Calculated properties

Fe₈Ga (space group #12), (621̄) face by r²SCAN → WF 3.77 eV
KGaTi2O6 (space group Cmcm) by HSE → calculated smallest direct gap 4.91 eV